Calculated properties

Task: estimate the r²SCAN result for Cs2 F5 Mn1 [P4/mmm, #123].
Answer: mass density 3.98 g/cm³, energy above the lowest-energy combination of other phases -36 meV/atom and E_coh 4.16 eV atom⁻¹

Q: What does r2SCAN+U give for Mn1 O3 Tc1 [R3c, #161]?
A: The mass density is 6.03 g/cm³ and the energy above the lowest-energy combination of other phases is 15 meV/atom.

Task: estimate the r²SCAN result for B1 N5 Sr2 [P2/m, #10].
Answer: mass density 3.22 g/cm³ and E_coh 4.95 eV atom⁻¹

Q: What does GGA-PBE give for half-Heusler TiRuSb [F-43m, #216]?
A: The mass density is 7.71 g/cm³, the energy above the lowest-energy combination of other phases is 99 meV/atom, the E_coh is 5.34 eV atom⁻¹ and the D(EF) is 1.63 per eV per atom.

Q: What does optB86b-vdW give for Br5 La1 Sn1 [Amm2, #38]?
A: The mass density is 4.78 g/cm³ and the energy above the lowest-energy combination of other phases is 77 meV/atom.

Q: What does r2SCAN+rVV10 give for Ge1 H3 Rb1 [P2_1/m, #11]?
A: The mass density is 2.95 g/cm³, the energy above the lowest-energy combination of other phases is -45 meV/atom and the E_coh is 2.58 eV atom⁻¹.

Task: estimate the GGA-PBE result for I2 Nb1 O1 [C2, #5].
Answer: mass density 4.75 g/cm³, energy above the lowest-energy combination of other phases -40 meV/atom and E_coh 4.49 eV atom⁻¹

Q: What does r2SCAN+U give for Co2 Cs3 O5 [P1, #1]?
A: The mass density is 4.97 g/cm³.

Q: What does r2SCAN+rVV10 give for NaScS2 [R-3m]?
A: The mass density is 2.78 g/cm³, the energy above the lowest-energy combination of other phases is -176 meV/atom and the E_coh is 4.91 eV atom⁻¹.

Task: estimate the r²SCAN result for Li3Hg [Fm-3m].
Answer: mass density 5.35 g/cm³, energy above the lowest-energy combination of other phases -25 meV/atom, E_coh 1.58 eV atom⁻¹ and D(EF) 0.39 per eV per atom

Q: What does r2SCAN+rVV10 give for C8 Cs1 P1 [P2_1/m, #11]?
A: The mass density is 2.81 g/cm³, the energy above the lowest-energy combination of other phases is 105 meV/atom and the E_coh is 6.62 eV atom⁻¹.

Q: What does r2SCAN+U give for Ca3 Co1 O5 [P4/ncc, #130]?
A: The mass density is 3.52 g/cm³ and the energy above the lowest-energy combination of other phases is 86 meV/atom.